crystal	symmetry	case	theory	computed direct gap E_g,dir [eV]
Si5C4Ge	I-4, no. 82	-1% biaxial strain in the (001) plane	rSCAN	1.220
Ga4P2SbAs	Cm	+2.4% biaxial strain in the (001) plane	PBE0@PBE	1.412